According to PBEsol, trigonal Ru4RhNi (P3m1) has an energy of formation of 0.06 eV/atom.